r²SCAN+rVV10 predicts that SiHMe(OEt)2 adsorbed on hydroxylated α-Al2O3(0001), with 15.3 bridging OH per nm² (coverage 0.73 per nm², intact) (remark: not checked against measurements) has an electronic adsorption energy ΔE<sub>ads</sub>, exothermic negative of -1.06 eV.

RPA@PBEsol//r²SCAN+rVV10 gives RuO<sub>4</sub> adsorbed on hydroxylated anatase TiO<sub>2</sub>(001) with 4.7 × 10¹⁴ terminal OH per cm² (intact molecule, surface coverage 0.78 nm^-2) (remark: not checked against measurements; the real surface's reconstruction is left out) an electronic adsorption energy ΔE<sub>ads</sub>, exothermic negative of -0.41 eV.

r²SCAN+rVV10 predicts that SiHCl3 adsorbed on Si(111), with one CH3 on each top Si atom (coverage 0.87 per nm², intact) (remark: not checked against measurements) has an electronic adsorption energy ΔE<sub>ads</sub>, exothermic negative of -0.31 eV.

vdW-DF2 predicts that TaCl<sub>5</sub> adsorbed on the Ru(0001)(2×2)-O surface with O in hcp hollows at 1/4 ML (intact molecule, surface coverage 0.99 nm^-2) (remark: not checked against measurements) has an electronic adsorption energy ΔE<sub>ads</sub>, exothermic negative of -1.66 eV.

RPBE//rev-vdW-DF2 gives HMe-amd adsorbed on Co(0001) (HMe-amd: N,N'-dimethylacetamidine) (remark: the same calculation in rev-vdW-DF2 missed its lab check) an adsorbate binding energy (negative = attractive) of 0.25 eV and an E<sub>form</sub> (ref. CH<sub>4</sub>(g), NH<sub>3</sub>(g), H<sub>2</sub>(g)) of 5.57 eV.

RPBE-D3//r²SCAN+rVV10 predicts that acetic acid adsorbed on bare β-Ga2O3(010) (intact molecule, surface coverage 0.73 nm^-2) (remark: the surface is metastable, as it has a lower form; at best metastable, as a reacted form is lower in r2SCAN+rVV10; a bond of the surface opens) has an electronic adsorption energy ΔE<sub>ads</sub>, exothermic negative of -1.49 eV.

HSE06-D3//r²SCAN+rVV10 predicts that 2,2,6,6-tetramethyl-3,5-heptanedione (enol) adsorbed on α-cristobalite SiO2(101) with 4.9 single silanols per nm² (coverage 0.61 per nm², intact) (remark: the same calculation in r2SCAN+rVV10 missed its lab check) has an electronic adsorption energy ΔE<sub>ads</sub>, exothermic negative of -1.23 eV.

ωB97M-V//r²SCAN+rVV10 predicts that OH adsorbed on aminated monoclinic HfO2(001), with 3.8 bridging NH2 and 3.8 bridging OH per nm² (intact molecule, surface coverage 0.95 nm^-2) (remark: not checked against measurements; the surface is metastable, as it has a lower form) has an electronic adsorption energy ΔE<sub>ads</sub>, exothermic negative of -1.23 eV.

r²SCAN+rVV10//rev-vdW-DF2 gives HiPr-amd adsorbed on Al/Ni-terminated NiAl(110) (HiPr-amd: N,N'-diisopropylacetamidine) (remark: the same calculation in rev-vdW-DF2 missed its lab check) an adsorbate binding energy (negative = attractive) of -1.47 eV and an E<sub>form</sub> (ref. CH<sub>4</sub>(g), NH<sub>3</sub>(g), H<sub>2</sub>(g)) of 6.13 eV.

r²SCAN+rVV10 gives the TaCl<sub>5</sub> adsorption complex on clean W(110) (intact molecule, surface coverage 0.88 nm^-2) (remark: this method missed its lab check; partly dissociated, with a bond stretched by over 18%; at best metastable, as a reacted form is lower in r2SCAN+rVV10) an electronic adsorption energy ΔE<sub>ads</sub>, exothermic negative of -4.36 eV.

rev-vdW-DF2//r²SCAN+rVV10 gives HF over fluorinated c-Y<sub>2</sub>O<sub>3</sub>(111) (bixbyite, 3.1 F_br per nm²) (intact molecule, surface coverage 0.52 nm^-2) (remark: not checked against measurements; at best metastable, as a reacted form is lower in r2SCAN+rVV10) an electronic adsorption energy ΔE<sub>ads</sub>, exothermic negative of -1.02 eV.

r²SCAN+rVV10//rev-vdW-DF2 gives SiH3F adsorbed on Mo/Si-terminated tetragonal MoSi2(110) (remark: the same calculation in rev-vdW-DF2 missed its lab check) an adsorbate binding energy (negative = attractive) of -1.50 eV and an E<sub>form</sub> (ref. HF(g), SiH<sub>4</sub>(g), H<sub>2</sub>(g)) of -2.65 eV.

rev-vdW-DF2 predicts that neopentane adsorbed on bare Cu(111) (intact molecule, surface coverage 1.14 nm^-2) (remark: the same calculation in r2SCAN+rVV10 missed its lab check) has an electronic adsorption energy ΔE<sub>ads</sub>, exothermic negative of -0.34 eV.

vdW-DF2 gives the AlCl3 adsorption complex on clean Ni(111) (coverage 1.20 per nm², intact) (remark: the same calculation in r2SCAN+rVV10 missed its lab check; counts from the monomer, though the vapour can be largely dimers; at best metastable, as a reacted form is lower in r2SCAN+rVV10) an electronic adsorption energy ΔE<sub>ads</sub>, exothermic negative of -1.07 eV.

rev-vdW-DF2//r²SCAN+rVV10 predicts that AlCl3 adsorbed on β-Si3N4(0001) with 6.0 Si-H and 6.0 NH per nm² (coverage 0.67 per nm², intact) (remark: not checked against measurements; counts from the monomer, though the vapour can be largely dimers) has an electronic adsorption energy ΔE<sub>ads</sub>, exothermic negative of -1.46 eV.

RPBE-D3//r²SCAN+rVV10 gives the OH/AlN(10-10) adsorption system with a bare substrate (intact molecule, surface coverage 1.08 nm^-2) (remark: not checked against measurements) an electronic adsorption energy ΔE<sub>ads</sub>, exothermic negative of -3.26 eV.

optB88-vdW//rev-vdW-DF2 gives adsorbed AlCl on Mo(111) (remark: the same calculation in rev-vdW-DF2 missed its lab check; some starts fell apart, so it may be short-lived) an adsorbate binding energy (negative = attractive) of -3.40 eV and a formation energy relative to Al(s), HCl(g) and H<sub>2</sub>(g) of -3.20 eV.

r²SCAN+rVV10 predicts that EtCOOH adsorbed on bare Rh(111) (intact molecule, surface coverage 1.01 nm^-2) (remark: this method missed its lab check) has an electronic adsorption energy ΔE<sub>ads</sub>, exothermic negative of -1.07 eV.

rev-vdW-DF2 gives Cu(acac)2 adsorbed on Al-terminated θ-CuAl2(001) precovered with 10.9 O per nm² (1.83 nm² cell, acac: acetylacetonate) (remark: this method missed its lab check on clean surfaces; the surface itself rearranges; the layer rearranges into a lower form than its reference; an adsorbed state may be short-lived; it may split as it lands) an adsorbate binding energy (negative = attractive) of -4.12 eV.

RPBE-D3//r²SCAN+rVV10 predicts that SiH2(NHtBu)2 adsorbed on Si0.5Ge0.5(100)-(2×1), with one H on each dimer atom (intact molecule, surface coverage 0.41 nm^-2) (remark: not checked against measurements; one random arrangement of the alloy) has an electronic adsorption energy ΔE<sub>ads</sub>, exothermic negative of -0.51 eV.